We ran r²SCAN+rVV10 on C4H14F6N2O6P2U2 [P21/c, monoclinic] and found that its V/N is 9.6 Å^3/atom.

We ran r²SCAN shifted to the HSE06 gap on PuNa2GeS4 [P2/m, monoclinic] and found that its long-wavelength refractive index is 2.85, its electronic dielectric constant is 8.13, its RI at 589 nm is 2.58, its optical anisotropy Δn in the long-wavelength limit is 0.740, its Δn at 589 nm is 0.282 and its lowest photon energy with direct absorption coefficient α_dir ≥ 1 μm⁻¹ is 1.05 eV.

We ran DFT-r2SCAN on Au5Rb4Fr [P4/mmm, tetragonal] and found that its V/N is 35.6 Å^3/atom.

We ran r²SCAN+U on Rb3CuNi2F9 [C2/m] and found that its shortest Cu–F distance is 1.95 Å, its shortest Ni–F distance is 1.97 Å and its shortest Rb–F distance is 2.79 Å.

We ran r²SCAN+U on BaVP2O8 [C2/m, monoclinic] and found that its average spin moment per V atom including induced moments is 1 μB.

When LaYCoCu [Amm2] is calculated with DFT-r2SCAN, the elastic modulus c44 is 19.1 GPa, the elastic modulus c55 is 25.2 GPa and the elastic modulus c66 is 24.0 GPa.

We ran DFT-r2SCAN on AlPdGd [P-62m, hexagonal] and found that its ε2^inter(0.5 eV) is 74, its ε2^inter(0.75 eV) is 54, its ε2^inter(1 eV) is 33, its ε2^inter(1.25 eV) is 23, its ε2^inter(1.5 eV) is 19 and its ε2^inter(2 eV) is 15.

We ran DFT-r2SCAN on CdAg2GeS4 [I-42m, tetragonal] and found that its ab-plane effective electron mass is 0.17 m_0 and its me*[001] is 0.20 m_0.